Simulation summary

r²SCAN + T-matrix and Boltzmann transport predicts that an aluminum-on-gallium substitution in ZnInGaO₄ (indium gallium zinc oxide) (R3m) (ordered model, neutral, 1e20 defects/cm³, averaged over directions) (remark: this method missed its lab check; the real, disordered material conducts heat much less well) has a lattice thermal conductivity at 300 K (with only the defect's mass change) of 24.2 W/(m K) and a lattice thermal conductivity at 300 K (with only the defect's force-constant change) of 24.6 W/(m K).